Within HSE06, the zinc beryllium telluride ZnBeTe2 (P-4m2, #115) is found to have a lattice thermal conductivity along the most conductive direction at 300 K from the Boltzmann transport equation with HSE06 of 21.64 W/(m K).
Within HSE06+D3, the magnesium gallium sulfide Mg2Ga2S5 (P-3m1, #164) (temperature: 300) is found to have a lattice thermal conductivity along the most conductive direction at 300 K from the Boltzmann transport equation with HSE06 of 16.22 W/(m K), an average isotopically pure lattice thermal conductivity at 300 K (BTE, HSE06) of 11.90 W/(m K), a four-phonon scattering fraction for heat-carrying phonons at 300 K (BTE, HSE06) of 7.3 %, a cutoff MFP giving half of the total lattice thermal conductivity at 300 K by the BTE with the HSE06 hybrid functional of 48.6 nm, a lattice thermal conductivity κa at 300 K (Boltzmann transport, HSE06 hybrid functional) of 16.22 W/(m K) and a κL along b at 300 K (BTE, HSE06) of 16.22 W/(m K).
Cd5OS4 (I-4m2) (temperature: 300) was studied in HSE06, where its lattice thermal conductivity along the most conductive direction at 300 K from the Boltzmann transport equation with HSE06 equals 8.73 W/(m K), its average isotopically pure lattice thermal conductivity at 300 K (BTE, HSE06) equals 8.11 W/(m K), its four-phonon scattering fraction for heat-carrying phonons at 300 K (BTE, HSE06) equals 24.5 %, its cutoff MFP giving half of the total lattice thermal conductivity at 300 K by the BTE with the HSE06 hybrid functional equals 94.9 nm, its lattice thermal conductivity κa at 300 K (Boltzmann transport, HSE06 hybrid functional) equals 8.73 W/(m K) and its κL along b at 300 K (BTE, HSE06) equals 8.73 W/(m K).
Within HSE06, geikielite (MgTiO3) (R-3, #148) is found to have a lattice thermal conductivity along the most conductive direction at 300 K from the Boltzmann transport equation with HSE06 of 11.47 W/(m K).
LaAgO2 (R-3m) was studied in HSE06, where its lattice thermal conductivity along the most conductive direction at 300 K from the Boltzmann transport equation with HSE06 equals 18.56 W/(m K).
Within HSE06, ZnAlPSe (Pmm2, #25) (temperature: 300, grain: 20) is found to have a lattice thermal conductivity along the most conductive direction at 300 K from the Boltzmann transport equation with HSE06 of 23.77 W/(m K), an average isotopically pure lattice thermal conductivity at 300 K (BTE, HSE06) of 22.27 W/(m K), a four-phonon scattering fraction for heat-carrying phonons at 300 K (BTE, HSE06) of 10.0 %, a cutoff MFP giving half of the total lattice thermal conductivity at 300 K by the BTE with the HSE06 hybrid functional of 222.1 nm, a lattice thermal conductivity κa at 300 K (Boltzmann transport, HSE06 hybrid functional) of 23.77 W/(m K) and a κL along b at 300 K (BTE, HSE06) of 23.52 W/(m K).
the zinc beryllium selenide ZnBeSe2 (I-42d, #122) was studied in HSE06, where its lattice thermal conductivity along the most conductive direction at 300 K from the Boltzmann transport equation with HSE06 equals 18.18 W/(m K).
the scandium indium sulfide ScIn3S6 (R3, #146) was studied in HSE06, where its lattice thermal conductivity along the most conductive direction at 300 K from the Boltzmann transport equation with HSE06 equals 2.87 W/(m K).
Within HSE06, Cu2GeTeS2 (Imm2, #44) (temperature: 300) is found to have a lattice thermal conductivity along the most conductive direction at 300 K from the Boltzmann transport equation with HSE06 of 5.58 W/(m K), an average isotopically pure lattice thermal conductivity at 300 K (BTE, HSE06) of 4.33 W/(m K), a four-phonon scattering fraction for heat-carrying phonons at 300 K (BTE, HSE06) of 15.4 %, a cutoff MFP giving half of the total lattice thermal conductivity at 300 K by the BTE with the HSE06 hybrid functional of 95.4 nm, a lattice thermal conductivity κa at 300 K (Boltzmann transport, HSE06 hybrid functional) of 5.58 W/(m K) and a κL along b at 300 K (BTE, HSE06) of 3.83 W/(m K).
Within HSE06, alpha-SrTa2O6 (temperature: 300) is found to have a lattice thermal conductivity along the most conductive direction at 300 K from the Boltzmann transport equation with HSE06 of 7.44 W/(m K), an average isotopically pure lattice thermal conductivity at 300 K (BTE, HSE06) of 4.88 W/(m K), a four-phonon scattering fraction for heat-carrying phonons at 300 K (BTE, HSE06) of 5.6 %, a cutoff MFP giving half of the total lattice thermal conductivity at 300 K by the BTE with the HSE06 hybrid functional of 16.4 nm, a lattice thermal conductivity κa at 300 K (Boltzmann transport, HSE06 hybrid functional) of 3.93 W/(m K) and a κL along b at 300 K (BTE, HSE06) of 7.44 W/(m K).
Within HSE06, the terbium gallium telluride Tb3GaTe2 (C2/m, #12) (temperature: 300) (remark: without scattering by electrons; metallic, and in good metals electrons carry most of the heat; the lattice part leaves out scattering by electrons, so may be too high) is found to have a lattice thermal conductivity along the most conductive direction at 300 K from the Boltzmann transport equation with HSE06 of 9.15 W/(m K), an average isotopically pure lattice thermal conductivity at 300 K (BTE, HSE06) of 8.46 W/(m K), a lattice thermal conductivity κa at 300 K (Boltzmann transport, HSE06 hybrid functional) of 9.07 W/(m K), a κL along b at 300 K (BTE, HSE06) of 7.73 W/(m K) and a lattice thermal cond. κ_latt ∥ c (T = 300 K, HSE06, Boltzmann eq.) of 8.56 W/(m K).
AgZn2GaS4 (Pmn21) (temperature: 300) was studied in HSE06, where its lattice thermal conductivity along the most conductive direction at 300 K from the Boltzmann transport equation with HSE06 equals 5.42 W/(m K), its average isotopically pure lattice thermal conductivity at 300 K (BTE, HSE06) equals 5.34 W/(m K), its four-phonon scattering fraction for heat-carrying phonons at 300 K (BTE, HSE06) equals 17.7 %, its cutoff MFP giving half of the total lattice thermal conductivity at 300 K by the BTE with the HSE06 hybrid functional equals 200.4 nm, its lattice thermal conductivity κa at 300 K (Boltzmann transport, HSE06 hybrid functional) equals 5.22 W/(m K) and its κL along b at 300 K (BTE, HSE06) equals 5.21 W/(m K).